Within LAK, a neutral Zn-site vacancy (site 1 of 4) in ZnS (R3m) (32-atom cell, Zn-rich growth conditions) (remark: doubtful: it includes the strain energy of another functional's geometry) is found to have a formation energy of 4.7 eV.